Simulation summary

Task: estimate the DFT-r2SCAN result for strontium-doped ZrO2 in the polar Pca2_1 phase, Sr on 3.12% of cation sites with compensating V_O on 1.56% of O sites (single-domain (111) epitaxial film at +1% in-plane biaxial strain, single Zr31SrO63 SQS, 1 ∥ long axis, 3 ∥ polarization defined relative to the fluorite phase) (remark: not checked against measurements).
Answer: piezoelectric constant d33,f of a clamped film (along its normal) -2.34 pm/V

Task: estimate the DFT (LDA) result for wurtzite-structure Al0.75Sc0.25N with 6.25% cation-site occupancy by silicon and 2.08% charge-compensating metal-site vacancies ((0001) thin film under 0% biaxial strain, one quasirandom Al32Sc12Si3N48 supercell, monodomain state) (remark: the same calculation in r2SCAN+rVV10 missed its lab check).
Answer: piezoelectric constant d33,f of a clamped film (along its normal) 11.14 pm/V

Q: What does r²SCAN+rVV10 give for polar orthorhombic (Pca21) HfO2 (biaxially strained (+1%) (011) film, monodomain state, direction 1 the long axis and direction 3 the polar axis, with P measured from fluorite) (remark: not checked against measurements)?
A: The piezoelectric constant d33,f of a clamped film (along its normal) is -1.95 pm/V.

Q: What does DFT (LDA) give for calcium-doped ZrO2 in the polar Pca2_1 phase, Ca on 3.12% of cation sites with compensating V_O on 1.56% of O sites (single-domain (111) epitaxial film at 0% in-plane biaxial strain, single Zr31CaO63 SQS, 1 ∥ long axis, 3 ∥ polarization defined relative to the fluorite phase) (remark: not checked against measurements)?
A: The piezoelectric constant d33,f of a clamped film (along its normal) is -1.76 pm/V.